First-principles data

Crystal & Space group & Theory & Result \\
\hline
Ga2Ir2NiFeTi2 & No. 115 & r²SCAN & plasma frequency 3.59 eV; rms Fermi velocity 3.87 ×10⁵ m/s; resistivity times mean free path 15.3 ×10⁻¹⁶ Ω m²; lowest plasma frequency 2.64 eV; highest plasma frequency 3.98 eV; resistivity times mean free path along best axis 13.0 ×10⁻¹⁶ Ω m² \\
CrMn2SnN & P4/mmm & r²SCAN & plasma frequency 3.18 eV; rms Fermi velocity 4.26 ×10⁵ m/s; resistivity times mean free path 21.2 ×10⁻¹⁶ Ω m²; lowest plasma frequency 1.73 eV; highest plasma frequency 3.70 eV; resistivity times mean free path along best axis 15.9 ×10⁻¹⁶ Ω m² \\
CuRhS2O8 & No. 12 & r²SCAN & plasma frequency 0.60 eV; rms Fermi velocity 1.62 ×10⁵ m/s; resistivity times mean free path 252 ×10⁻¹⁶ Ω m²; lowest plasma frequency 0.22 eV; highest plasma frequency 0.82 eV; resistivity times mean free path along best axis 135 ×10⁻¹⁶ Ω m² \\
Pd7YAs2 & No. 139 & r²SCAN & plasma frequency 3.84 eV; rms Fermi velocity 4.48 ×10⁵ m/s; resistivity times mean free path 17.3 ×10⁻¹⁶ Ω m²; lowest plasma frequency 3.33 eV; highest plasma frequency 4.08 eV; resistivity times mean free path along best axis 14.8 ×10⁻¹⁶ Ω m² \\
AlCo8 & No. 139 & r²SCAN & plasma frequency 5.34 eV; rms Fermi velocity 4.65 ×10⁵ m/s; resistivity times mean free path 10.5 ×10⁻¹⁶ Ω m²; lowest plasma frequency 5.03 eV; highest plasma frequency 5.92 eV; resistivity times mean free path along best axis 7.11 ×10⁻¹⁶ Ω m² \\
Ru6Ta5Ti & No. 71 & r²SCAN & plasma frequency 3.82 eV; rms Fermi velocity 3.29 ×10⁵ m/s; resistivity times mean free path 12.4 ×10⁻¹⁶ Ω m²; lowest plasma frequency 3.39 eV; highest plasma frequency 4.21 eV; resistivity times mean free path along best axis 9.21 ×10⁻¹⁶ Ω m² \\
SnCuLaCa & No. 216 & r²SCAN & plasma frequency 2.79 eV; rms Fermi velocity 4.97 ×10⁵ m/s; resistivity times mean free path 34.3 ×10⁻¹⁶ Ω m² \\
Cu2LaSiP & No. 107 & r²SCAN & plasma frequency 3.44 eV; rms Fermi velocity 6.01 ×10⁵ m/s; resistivity times mean free path 26.4 ×10⁻¹⁶ Ω m²; lowest plasma frequency 2.83 eV; highest plasma frequency 3.71 eV; resistivity times mean free path along best axis 23.3 ×10⁻¹⁶ Ω m² \\
Zn2AuMg & No. 63 & r²SCAN & plasma frequency 6.90 eV; rms Fermi velocity 10.3 ×10⁵ m/s; resistivity times mean free path 11.3 ×10⁻¹⁶ Ω m²; lowest plasma frequency 5.20 eV; highest plasma frequency 8.55 eV; resistivity times mean free path along best axis 7.55 ×10⁻¹⁶ Ω m² \\
GaCoPt2 & No. 139 & r²SCAN & plasma frequency 5.76 eV; rms Fermi velocity 8.54 ×10⁵ m/s; resistivity times mean free path 14.2 ×10⁻¹⁶ Ω m²; lowest plasma frequency 5.02 eV; highest plasma frequency 7.01 eV; resistivity times mean free path along best axis 9.69 ×10⁻¹⁶ Ω m² \\
SnCu3La2 & No. 69 & r²SCAN & plasma frequency 2.73 eV; rms Fermi velocity 3.10 ×10⁵ m/s; resistivity times mean free path 23.4 ×10⁻¹⁶ Ω m²; lowest plasma frequency 2.32 eV; highest plasma frequency 3.16 eV; resistivity times mean free path along best axis 20.1 ×10⁻¹⁶ Ω m² \\
CuAgNa2Cl5 & No. 36 & r2SCAN+U & plasma frequency 0.78 eV; rms Fermi velocity 1.13 ×10⁵ m/s; resistivity times mean free path 104 ×10⁻¹⁶ Ω m²; lowest plasma frequency 0.35 eV; highest plasma frequency 1.09 eV; resistivity times mean free path along best axis 65.2 ×10⁻¹⁶ Ω m² \\